When TiMn2Al (P4/mmm, tetragonal) is calculated with PBEsol, the N(E) within ~0.2 eV of EF is 0.600 states/eV per atom, the mean Fermi speed is 2.299 10⁵ m/s, the spin polarization around the Fermi energy is -59.30 %, the largest local magnetic moment (spin contribution) is 1.733 Bohr magnetons, the magnetocrystalline anisotropy energy (positive for an easy axis) is 0.112 meV atom⁻¹ and the MAE per unit volume (positive for easy-axis anisotropy) is 1.405 MJ/m³. When CrRu2ZnN (P4/mmm, tetragonal) is calculated with HSE06, the N(E) within ~0.2 eV of EF is 0.152 states/eV per atom, the spin polarization around the Fermi energy is 39.03 % and the largest local magnetic moment (spin contribution) is 3.161 Bohr magnetons.